First-principles data

Calculations on SiH3(NiPr2) adsorbed on α-cristobalite SiO2(101) with 4.9 Si-CH3 per nm² (0.61 intact molecules per nm²) with r2SCAN+rVV10 (remark: not checked against measurements) yield an adsorption energy, defined as E(adsorbate/surface) − E(surface) − E(free adsorbate) of -0.42 eV.

Calculations on the etch step *TiCl2 + *Cl → TiCl3(g) (the Ti is an adatom, and takes Cl from the terrace) on Ti(0001) with 0.8 Cl/nm² on the terrace (1.19 nm² surface cell) with rev-vdW-DF2//r2SCAN+rVV10 (remark: not checked against measurements; its electronic state is in doubt; other bonds change too; r2SCAN+rVV10's magnetism here may be an artefact; the open-shell product is less sure) yield a highest overall barrier between any state and a later state, with the desorption step counted of 5.25 eV.

With PBE0-D4//rev-vdW-DF2, we obtain for solid Al(C11H20N2)(Me)3 (C11H20N2 has SMILES CC(C)(C)n1[c-][n+](C(C)(C)C)cc1) (molecular crystal, SG P21/c, 4 f.u./primitive cell) (remark: the same calculation in rev-vdW-DF2 missed its lab check on differences between like compounds) a sublimation energy excluding zero-point and thermal contributions of 105.9 kJ/mol, a ΔH_subl at 298 K (est., static energy less 2RT) of 100.9 kJ/mol and a change in D4 dispersion energy on sublimation (static, gas minus crystal) of 106.6 kJ/mol.

With rev-vdW-DF2, we obtain for decomposition of adsorbed SiH2CH3 to adsorbed CH3 and adsorbed SiH2 on the Cu(111) surface (remark: not checked against measurements) a ΔE_r (each adsorbed species calculated separately) of 0.94 eV.

Calculations on the gas-phase dissociative electron attachment e⁻ + BCl2(NEtMe) → BCl(NEtMe) + Cl⁻ with B2GP-PLYP-D3(BJ)//ωB97X-D3(BJ) (remark: not checked against measurements) yield a thermochemical onset at 0 K of 1.58 eV.

Calculations on gaseous MoCl3(NEtMe) (name: trichloro(ethylmethylamido)molybdenum) with binary-encounter-Bethe (BEB) theory on Hartree-Fock orbitals with an ωB97M-V threshold (remark: not checked against measurements; Hartree-Fock's electronic state may differ from DFT's) yield a peak value of the total electron ionisation cross-section Q_ion of 22.7 Å² and an E(σ_max) for electron-impact ionization of 76 eV.

With ωB97M-V//ωB97X-D3(BJ), we obtain for gaseous CHF=CF (name: 1,2-difluorovinyl radical) (remark: a ground state's spin is unsure) a cation relaxation energy (E_relaxed − E_neutral geometry) of -0.79 eV.

With r2SCAN with HSE06 band edges, we obtain for Ni incorporated on the B sublattice in cubic boron monoarsenide (remark: less sure for a partly filled d or f shell; this method missed its lab check) a charge-state transition level (0/+) referenced to the VBM of 0.34 eV, a charge-state transition level (0/+) under the CBM of 1.49 eV, a charge-state transition level (-/0) referenced to the VBM of 0.88 eV and a charge-state transition level (-/0) under the CBM of 0.95 eV.

With r2SCAN meta-GGA, we obtain for a substitutional Ge dopant in cubic gold in Fm-3m a relaxation volume V_rel calculated with a supercell of 216 lattice sites of 0.7 Å^3, a minimum interatomic distance between the defect atom and Au of 2.91 angstrom and a Bader charge of the Ge defect atom of 0.50 e.

With rev-vdW-DF2, we obtain for the reaction TiBr4* + SiCl3* → TiBr3* + SiBrCl3* on Si-terminated TiSi(210) (axes b < c < a) (remark: this method puts whole depositions too far uphill) a ΔE_r (each adsorbed species calculated separately) of 1.55 eV.

With HSE06 on r2SCAN geometries, we obtain for an In atom (bonded to 6 O; 3.08 Å from the defect) at interstitial H (charge -1; as a hydroxyl; nearest metals Ga at 2.3 Å, Ga at 2.5 Å, Zn at 2.8 Å, In at 2.9 Å and In at 3.0 Å) in amorphous InGaZnO4 (remark: such values missed their lab check, which had only other elements; a learned potential made the glass; it may ionize in a larger cell; metals trap two of the electrons, and in HSE06 such forms are almost never as stable as charge +1; includes a lasting rearrangement of the glass) an indium-115 quadrupolar coupling C_Q of -213 MHz.

With r2SCAN+rVV10, we obtain for wurtzite AlN with hafnium substituted on 6.25% of cation sites and a compensating cation-vacancy concentration of 2.08% of cation sites ((0001)-oriented film at 0% biaxial strain, single Al44Hf3N48 special quasirandom structure, monodomain) (remark: this method missed its lab check) a piezoelectric modulus d33,f of a laterally clamped film along the surface normal of 5.22 pm/V.